First-principles data

optB88-vdW predicts that IrMn$_2$PtSn$_2$ in No. 115 (remark: doubtful: it includes the strain energy of another functional's geometry) has an energy of mixing ΔE$_{mix}$ (reference states: MnPtSn and MnIrSn, both in space group F$\bar{4}$3m) of 1.241 meV/atom.